Simulation summary

crystal & space group & functional & remark & result \\
\hline
barium azide & P2₁/m & PBEsol+D3 & - & cell volume per atom 15.8 Å³/atom \\
ScNiTlF₆ & P312 & PBEsol & without LO-TO splitting & highest-frequency Γ mode without LO–TO splitting 476 cm⁻¹ \\